Ba5Ga2Se8 (Cmce)
functional: r2SCAN+rVV10
ΔHf: -1.88 eV per atom